When In3N2P (Imm2) is calculated with r2SCAN, the volume is 18.5 Å³ per atom.

We ran N12 on ZrAuGa (F-43m) and found that its volume is 20.1 Å³ per atom.